DFT results

Sc2Ga2AlAs5 [I-4m2, tetragonal]
functional: PBEsol
formation energy: -0.48 eV per atom

In6Bi3Pt [Cm, monoclinic]
functional: r2SCAN
remark: doubtful: the cells may differ in a second way, such as a distortion that only some of them made, so their differences needn't come from the stated change
lattice constant a: 17.64 Å
lattice constant b: 4.328 Å
lattice constant c: 8.017 Å
β of the conventional cell: 109.8 °

LaTe2 (lanthanum ditelluride) [C2/m, monoclinic], +0.75% uniaxial strain along [100]
functional: r2SCAN
lowest optical phonon at the zone centre (negative if imaginary): 42.17 cm⁻¹

InMoO4F [C2/m, monoclinic], at 1.5 GPa
functional: PBEsol
volume: 16.1 Å³ per atom